Simulation summary

Crystal	Space group	Case	Method	Remark	Result	expt.
Zn4SnGeO8	I-4m2	Sb substituting for Zn, 1 in 8	LDA	doubtful: it includes the strain energy of another functional's geometry	substitution energy 2.9 eV	-
Ni3Sn-type InTi3	-	aluminum atom occupying an indium lattice site, 1/6 substitution	PBEsol	doubtful: the average over energy may be far from the value at the Fermi level itself, and can even change the other way	density of states within about 0.4 eV of the Fermi level 1.214 states/eV per atom	-
LiTaCoAl	F-43m	-	LDA	doubtful	mean electronic relative permittivity 24.92; long-wavelength refractive index (mean over directions) 4.992	-
MnMgTeSe	Pmm2, #25	-	PBEsol+DMFT	-	largest lasting moment of a d shell in the paramagnet 4.800 μB; largest instantaneous moment of a d shell 4.821 μB	-
cubic GaP	-	-	HSE06	-	calculated widest gap near the Fermi level 2.323 eV; calculated gap between filled and empty levels 2.323 eV	band gap = 2.3 eV (zinc-blende, indirect)
CaV2O5	Pmmn	Mn substituting for V, 1 in 8	DD-RSH-CAM	-	calculated gap between filled and empty levels 3.392 eV; net spin moment of the cell 2 μB; largest spin moment on one atom 2.951 μB	-
WFePt2	P4/mmm	-	HSE06	doubtful: it includes the strain energy of another functional's geometry	energy of formation -0.4 eV per atom	-
In3P2As	P1	-	r2SCAN	-	calculated widest gap near the Fermi level 0.694 eV; calculated gap between filled and empty levels 0.694 eV	-
C15 ScIr2	Fd-3m	Hf substituting for Sc, 1 in 8	MS2	doubtful: it includes the strain energy of another functional's geometry	substitution energy 0.2 eV	-
Sr2RuCuO6	R3	-	PBEsol	-	volume 12 Å³ per atom	-
Zr6RhSb2	P31m	In substituting for Sb, 1 in 6	HSE06	doubtful: it includes the strain energy of another functional's geometry	substitution energy 1.7 eV	-
Al2Ga2B3P7	Cm, #8	neutral boron-site vacancy (site 1 of 3), 42-atom cell, μi = μi(pure element)	PBEsol	doubtful	defect formation energy 2.5 eV	-
scheelite VLuO4 (101)	-	film 4.5 angstroms in thickness	r2SCAN+rVV10	-	surface energy 1.0 J/m²	-
ZnAgHf	-	(11-20) surface slab, roughly 9 Å in thickness, outermost Ag sites occupied by Au	HISS	-	calculated band gap 0.0 eV	-
BeGeN2	-	(110) surface slab, film thickness ~7 Å, plane indexed on the ordered lattice, Mg replacing the outermost Be atoms	PBEsol	-	ionization potential 4.5 eV	-
YAsS4	P-1	-	HSE12	-	calculated smallest direct gap 2.983 eV	-